LiBC [P63/mmc] was studied in PET-OMAD-S (machine-learned potential), where its mean atomic volume equals 7 Å^3/atom.
Within SevenNet-0 (machine-learned potential), GeSi7 [R3] is found to have a mean atomic volume of 19 Å^3/atom.